DFT results

Q: What does LAK on r2SCAN geometries give for an O atom (bonded to 1 In, 2 Ga and 1 Zn; 3.04 Å from the defect) at an O vacancy (charge 0; the missing O was bonded to 1 In, 1 Ga and 1 Zn; nearest metals Ga at 1.6 Å, In at 2.4 Å, Zn at 2.5 Å, Zn at 2.8 Å and In at 3.0 Å) in melt-quenched amorphous InGaZnO₄ (quench rate 270 K/ps) (remark: such values missed their lab check; a learned potential made the glass; it may ionize in a larger cell)?
A: The ¹⁷O quadrupole coupling constant (C_Q) is -2.07 MHz.